Simulation summary

Mn<sub>3</sub>TeO<sub>8</sub> [C2/m] was studied in r2SCAN+U+rVV10, where its net magnetic moment equals 0.00 μB/atom.
Mn<sub>4</sub>AuGaC<sub>2</sub> [P-6m2] was studied in r²SCAN, where its net magnetic moment equals 0.00 μB/atom.
ramsdellite manganese(IV) oxide was studied in r2SCAN+U, where its net magnetic moment equals 0.00 μB/atom.
Within r²SCAN, YPdF<sub>6</sub> [P-1] is found to have a net magnetic moment of 0.00 μB/atom.
Within r²SCAN, ScMnPd<sub>2</sub> [P4/mmm] is found to have a net magnetic moment of 0.00 μB/atom.
Sr<sub>7</sub>CaCo<sub>3</sub>Fe<sub>5</sub>O<sub>24</sub> [Cm] was studied in r2SCAN+U, where its net magnetic moment equals 0.73 μB/atom.
La4InGe2 [I-42d] was studied in r²SCAN, where its net magnetic moment equals 0.00 μB/atom.
Within r2SCAN+U, NaCu<sub>4</sub>(AsO<sub>4</sub>)<sub>3</sub> [C2/c] is found to have a net magnetic moment of 0.00 μB/atom.
Sc2Fe2GeSiB [Cm] was studied in r²SCAN, where its net magnetic moment equals 0.02 μB/atom.
Within r2SCAN+rVV10, GdI<sub>4</sub> [C2/m] is found to have a net magnetic moment of 0.00 μB/atom.
Within r2SCAN+rVV10, C<sub>20</sub>H<sub>20</sub>Cl<sub>2</sub>MnN<sub>4</sub>O<sub>2</sub> [P-1] is found to have a net magnetic moment of 0.00 μB/atom.
ferric orthophosphate (FePO<sub>4</sub>) [I-4] was studied in r2SCAN+U, where its net magnetic moment equals 0.00 μB/atom.
Within r²SCAN, Ca<sub>3</sub>Co<sub>4</sub>As<sub>4</sub> [I-43m] is found to have a net magnetic moment of 0.00 μB/atom.
V<sub>2</sub>Ni<sub>2</sub>Ga [Cmmm] was studied in r²SCAN, where its net magnetic moment equals 0.00 μB/atom.
Ca<sub>6</sub>Bi<sub>2</sub>PS [P2<sub>1</sub>/c] was studied in r2SCAN+rVV10, where its net magnetic moment equals 0.10 μB/atom.
MnSb<sub>2</sub>S<sub>4</sub> [Pnma] was studied in r²SCAN, where its net magnetic moment equals 0.00 μB/atom.